{"compound": "Na2MnNp2S6", "space_group": "C2/m", "method": "r²SCAN shifted to the HSE06 gap", "n(589 nm, E ⊥ ab)": 2.27, "n(589 nm) at 45° from the b axis": 2.86, "589 nm refractive index along an indicatrix axis inclined at 45° to a": 3.42}
{"compound": "Ta₅EuK₂O₁₅", "space_group": "Pbam", "method": "r²SCAN shifted to the HSE06 gap", "RI at 589 nm (along a)": 2.14, "nb(589 nm)": 2.09, "refractive index along the c axis at 589 nm": 2.14}
{"compound": "CH₈N₄O₄S", "space_group": "P1̄", "method": "r²SCAN+rVV10 shifted to the HSE06 gap", "refractive index (589 nm, 43° from c)": 1.54, "n(589 nm) at 38° from the b axis": 1.64, "589 nm refractive index along an indicatrix axis inclined at 45° to a": 1.67}
{"compound": "NbTaNa₂Se₄", "space_group": "P6̄m2", "method": "r²SCAN shifted to the HSE06 gap", "no(589 nm)": 4.35, "refractive index along the c axis at 589 nm": 2.79}
{"compound": "Sn₄GeTe₄Se", "space_group": "R3m", "method": "r²SCAN+rVV10 shifted to the HSE06 gap", "no(589 nm)": 5.15, "refractive index along the c axis at 589 nm": 5.87}
{"compound": "Pb₂Mg₂Rb₃Cs", "space_group": "Pm", "method": "r²SCAN shifted to the HSE06 gap with spin–orbit coupling", "589 nm refractive index along an indicatrix axis inclined at 52° to a": 2.71, "nb(589 nm)": 2.98, "refractive index (589 nm, 37° from c)": 2.15}
{"compound": "SiH₂ClF", "space_group": "Cmc2₁", "method": "r²SCAN+rVV10 shifted to the HSE06 gap", "RI at 589 nm (along a)": 1.54, "nb(589 nm)": 1.64, "refractive index along the c axis at 589 nm": 1.52}
{"compound": "W₂CuDyO₈", "space_group": "P1̄", "method": "r²SCAN shifted to the HSE06 gap", "refractive index (589 nm, 8° from c)": 2.14, "index of refraction at 589 nm approximately perpendicular to the bc-plane": 2.42, "n(589 nm) at 28° from the b axis": 2.57}